Crystal  System  Theory  Remark  Result
SiCl₄ on the bare copper (100) surface  adsorbed as the whole molecule, 0.99 per square nanometre  vdW-DF2  the same calculation in r2SCAN+rVV10 missed its lab check; at best metastable, as a reacted form is lower in r2SCAN+rVV10  adsorption energy E_ads (negative = exothermic) -0.38 eV
O₃ adsorbed on the MeCp-precovered Ir(111) surface (1.9 MeCp/nm²)  slab cell with a surface area of 1.61 nm²  optB88-vdW//rev-vdW-DF2  the same calculation in rev-vdW-DF2 missed its lab check on clean surfaces; includes a transfer of charge that depends on the cell, and is probably overstated; an adsorbed state may be short-lived; only a state on top of the layer, and a chemisorbed one may have been missed; it may split as it lands  E_ads (negative if bound) -1.05 eV
adsorbed S on the H-saturated Si(111) surface, one H per surface Si atom  at an adsorbate coverage of 0.87 per square nanometre  ωB97M-V//r²SCAN+rVV10  not checked against measurements; at best metastable, as a reacted form is lower in r2SCAN+rVV10; a bond of the surface opens  adsorption energy E_ads (negative = exothermic) -3.03 eV
CH3F adsorbed on bare Mo(110)  coverage 0.89 per nm², intact  vdW-DF2  the same calculation in r2SCAN+rVV10 missed its lab check  adsorption energy E_ads (negative = exothermic) -0.31 eV
SiH2(NHtBu)2 adsorbed on α-cristobalite SiO2(101) with 4.9 Si-CH3 per nm²  adsorbed as the whole molecule, 0.61 per square nanometre  HSE06-D3//r²SCAN+rVV10  not checked against measurements  adsorption energy E_ads (negative = exothermic) -0.61 eV
SiCl₄ adsorbed on the clean AlN(101̄0) surface  adsorbed as the whole molecule, 1.08 per square nanometre  HSE06-D3//r²SCAN+rVV10  not checked against measurements; at best metastable, as a reacted form is lower in r2SCAN+rVV10  adsorption energy E_ads (negative = exothermic) -0.98 eV
Cl₂(ads) on surface-fluorinated monoclinic-phase HfO₂(1̄11) with 18.3 F per 100 Å²  adsorbed as the whole molecule, 0.76 per square nanometre  HSE06-D3//r²SCAN+rVV10  not checked against measurements; the surface is metastable, as it has a lower form  adsorption energy E_ads (negative = exothermic) -0.37 eV
MeSH adsorbed on bare TiN(100)  adsorbed as the whole molecule, 0.86 per square nanometre  rev-vdW-DF2  the same calculation in r2SCAN+rVV10 missed its lab check  adsorption energy E_ads (negative = exothermic) -0.72 eV
SF6 adsorbed on fluorinated rutile TiO2(110), with 5.2 terminal F and 5.2 bridging F per nm²  coverage 0.87 per nm², intact  RPBE-D3//r²SCAN+rVV10  not checked against measurements; depends on the slab's thickness; the surface is metastable, as it has a lower form  adsorption energy E_ads (negative = exothermic) -0.19 eV
Ru(tmm)(CO)3 adsorbed on Ru(0001) precovered with 7.5 NH per nm²  1.59 nm² cell, tmm: trimethylenemethane  rev-vdW-DF2  this method missed its lab check on clean surfaces  E_ads (negative if bound) -2.65 eV
AlMe2Cl adsorbed on GaN(0001), with three F for every four top Ga atoms  coverage 0.95 per nm², intact  HSE06-D3//r²SCAN+rVV10  not checked against measurements; the slab has an unscreened polarization field; counts from the monomer, though the vapour can be largely dimers; at best metastable, as a reacted form is lower in r2SCAN+rVV10; a bond of the surface opens  adsorption energy E_ads (negative = exothermic) -3.45 eV
SiF₄ adsorbed on freestanding graphene  adsorbed as the whole molecule, 0.77 per square nanometre  RPBE-D3//r²SCAN+rVV10  not checked against measurements  adsorption energy E_ads (negative = exothermic) -0.20 eV
N₂O adsorbed on a freestanding MoS₂ monolayer with one S vacancy per 16 top-layer S sites  adsorbed as the whole molecule, 0.72 per square nanometre  RPBE-D3//r²SCAN+rVV10  not checked against measurements; at best metastable, as a reacted form is lower in r2SCAN+rVV10  adsorption energy E_ads (negative = exothermic) -1.51 eV
H₂O adspecies on the Si termination of tetragonal MoSi₂(112)  -  rev-vdW-DF2  this method missed its lab check  E_ads (negative if bound) -0.44 eV
C₂H₂ on the (111) surface of nickel  -  optB88-vdW//rev-vdW-DF2  the same calculation in rev-vdW-DF2 missed its lab check  E_ads (negative if bound) -2.65 eV; formation energy ΔE_f with respect to gaseous CH₄ and H₂ 1.78 eV
Mo(CO)₆ adsorbate on an a-Si₂N₂O slab (areal densities in nm⁻²: NH₂ = 1.7, OH = 3.4, NH = 3.4)  adsorbed as the whole molecule, 0.85 per square nanometre  ωB97M-V//r²SCAN+rVV10  not checked against measurements; one small patch, and a learned potential made the glass; the surface is metastable, as it has a lower form  adsorption energy E_ads (negative = exothermic) -0.68 eV
adsorbed atomic Cl on Co/Si-terminated, (100)-oriented CoSi predosed with Si to a coverage of 15.4 × 10¹⁴ adatoms/cm²  slab cell with a surface area of 1.17 nm²  r²SCAN+rVV10//rev-vdW-DF2  the same calculation in rev-vdW-DF2 missed its lab check on clean surfaces; the surface itself rearranges; the layer rearranges into a higher form than its reference, and a lower one may exist; the slab's lower magnetic state isn't used  E_ads (negative if bound) -3.70 eV; adsorption energy penalty vs. the clean surface (positive = weaker binding) -0.16 eV
EtCOOH adsorbed on hydroxylated α-Al2O3(0001), with 15.3 bridging OH per nm²  adsorbed as the whole molecule, 0.73 per square nanometre  rev-vdW-DF2//r²SCAN+rVV10  not checked against measurements  adsorption energy E_ads (negative = exothermic) -0.97 eV
Al(CH₃CH(CH₂)CH₃)2Cl(ads) on Al₃Ti(110) (Al termination)  -  RPBE//rev-vdW-DF2  the same calculation in rev-vdW-DF2 missed its lab check; some starts fell apart, so it may be short-lived  E_ads (negative if bound) 0.02 eV; formation energy referenced to solid Al and gas-phase CH₄, HCl and H₂ 5.27 eV
NO/C54-TiSi₂(001) adsorption system with a bare substrate  adsorbed as the whole molecule, 0.64 per square nanometre  r²SCAN+rVV10  not checked against measurements; the thin slab distorts; the surface is metastable, as it has a lower form; at best metastable, as a reacted form is lower in r2SCAN+rVV10  adsorption energy E_ads (negative = exothermic) -3.78 eV
CO on the (111) surface of rhodium precovered with 4.0 CHC species per nm²  slab cell with a surface area of 1.01 nm²  rev-vdW-DF2  this method missed its lab check on clean surfaces; the surface itself rearranges  E_ads (negative if bound) -2.26 eV; adsorption energy penalty vs. the clean surface (positive = weaker binding) -0.16 eV
GaEt3 adsorbed on bare cubic TaN(100), distorted  adsorbed as the whole molecule, 0.65 per square nanometre  rev-vdW-DF2  the same calculation in r2SCAN+rVV10 missed its lab check; the thin slab distorts; the surface is metastable, as it has a lower form  adsorption energy E_ads (negative = exothermic) -1.46 eV
HMe-amd adsorbed on Ni/Si-terminated NiSi(111)  HMe-amd: N,N'-dimethylacetamidine  r²SCAN+rVV10//rev-vdW-DF2  the same calculation in rev-vdW-DF2 missed its lab check  E_ads (negative if bound) -2.82 eV; energy of formation from CH₄(g), NH₃(g) and H₂(g) 2.33 eV
HF on fluorinated rutile GeO₂(110) (5.6 terminal F and 5.6 bridging F per nm²)  adsorbed as the whole molecule, 0.93 per square nanometre  rev-vdW-DF2//r²SCAN+rVV10  not checked against measurements; depends on the slab's thickness  adsorption energy E_ads (negative = exothermic) -0.26 eV